DFT results

uncovered (111) face of copper, surface Cu atom (bonded to 9 Cu, and to Al of the adsorbate; level with the adsorbate-free surface's top heavy atom) beside reacted AlH3(NMe3) (split into C3H11AlN (on Cu) and H (on Cu)), at a coverage of 1.14/nm²; PBEsol ΔSCF on r²SCAN+rVV10 geometries (remark: its lab check passed, but had no case like this; other products may be lower); Cu 2p3/2 core-level binding energy relative to E_F (calibrated against one experimental peak) 932.82 eV; Cu 2p3/2 core-level shift with respect to the substrate line 0.01 eV